First-principles data

CoC4N2H4Br2 (space group Cmmm) by r2SCAN meta-GGA -> net moment 0.2 μB/atom
WFe2Ni intermetallic (space group P4/mmm), (001)-plane biaxial strain: -1.6% by PBEsol+SOC -> net moment 0.4 μB/atom
cubic Mn3Ga (space group Fm-3m), +3% (111) biaxial strain, out-of-plane dimension fixed by r2SCAN meta-GGA -> net moment 1.0 μB/atom; vs measured: Mn3Ga (cubic D0_3, Fm-3m): saturation moment per atom = 0.133 μB (film, 300 K, on V-buffered MgO, possible atomic disorder)
GdSbO4 (space group I41/a) by GGA-PBEsol -> net moment 1.2 μB/atom
Fe6GeO8 (space group Fm-3m), at a pressure of 6 GPa by GGA-PBEsol -> net moment 0.8 μB/atom
MnCo2Ga3 intermetallic (space group P4/mmm) by DFT-LDA -> net moment 0.4 μB/atom
ordered SrMn2Sn0.5Si1.5 (space group Amm2) by BEEF-vdW -> net moment 0.8 μB/atom
Mg2CuAs2O8 (space group P-1) by GGA-PBEsol -> net moment 0.1 μB/atom
PtCo4Ni3 intermetallic (space group Pmm2), (010)-plane biaxial strain: +2% by r2SCAN meta-GGA -> net moment 1.3 μB/atom
Mn2Ag5Ga intermetallic (space group Pbam) by MS0 (remark: not the ground state) -> net moment 1.1 μB/atom
RhFe7 intermetallic (space group Fm-3m), lattice parameters set to RhNi7 values by WC -> net moment 1.1 μB/atom
Mn2CuCd intermetallic (space group F-43m) by r2SCAN meta-GGA -> net moment 0.0 μB/atom